## Co at the Σ9 symmetric tilt grain boundary with [1-10] tilt axis and (114) habit plane in fcc Cu, solute coverage of one atom per 1.08 nm²
RPBE results
remark: the same calculation in r2SCAN missed its lab check
segregation energy from a substitutional site in bulk Cu (negative if bound) (most stable site): 0.06 eV